Simulation summary

Calculations on tetragonal Pt2NiAl3 [P-4m2] (pressurized to 4 GPa) with PET-OMat-S (machine-learned potential) yield a volume of 16.3 Å³ per atom.